{"formula": "Ge₆Si₅Ta", "sg": "P4̄m2, tetragonal", "case": "neutral native Ta interstitial, pure-element reservoirs, 24-atom supercell", "xc": "MACE-MPA-0 (machine-learned potential)", "E_form [eV]": -0.3}
{"formula": "B₂FeNi", "sg": "P2₁/m, monoclinic", "case": "neutral Fe vacancy, pure-element reservoirs, 32-atom supercell", "xc": "SevenNet-0 (machine-learned potential)", "E_form [eV]": 1.2}
{"formula": "LiNaNbO₆Ta", "sg": "R3, rhombohedral", "case": "neutral Ta vacancy, pure-element reservoirs, 40-atom supercell", "xc": "PBEsol", "E_form [eV]": 17.3}
{"formula": "PtSe₂", "case": "neutral Pt vacancy in a sheet, 36-site supercell, μ_Pt at the Pt-rich limit", "xc": "PET-OMat-S (machine-learned potential)", "E_form [eV]": 3.4}
{"formula": "ordered Ge₀.₁₂₅Si₀.₈₇₅", "sg": "P3m1, trigonal", "case": "neutral Si vacancy (site 3 of 7), 32-site supercell, μ_Ge at the Ge-rich limit", "xc": "r²SCAN", "remark": "doubtful: the cell, or its vacuum, may be too small for this result", "E_form [eV]": 2.9}
{"formula": "CuPt-ordered Ga2PAs", "sg": "R3m", "case": "neutral P-on-As antisite, 28-atom cell, from the pure elements", "xc": "PBE", "E_form [eV]": -0.2}
{"formula": "LaYTa2O8", "sg": "C2", "case": "neutral Cu interstitial, 24-atom cell, from the pure elements", "xc": "PBEsol", "E_form [eV]": 4.1}
{"formula": "ordered Mg₀.₂₅Zn₀.₇₅O", "sg": "Pm, monoclinic", "case": "neutral O vacancy (site 1 of 4), pure-element reservoirs, 32-atom supercell", "xc": "MACE-MPA-0 (machine-learned potential)", "E_form [eV]": 4.6}